First-principles data

Q: What does a mean-field microkinetic model on RPBE//rev-vdW-DF2 (worse than guessing on published processes) give for molybdenum thermal ALD on the Mo(110) surface by alternating MoF5 and HCHO pulses (doses: 10 Pa for 2 s then 100 Pa for 10 s, with 5 s purges) (remark: this model missed its lab check; saturation is unsure, as dense layers rebuild the surface; no growth of Mo; that may be false, as this functional puts deposition too far uphill)?
A: The net Mo GPC at 100 °C is 0.00 atoms/nm².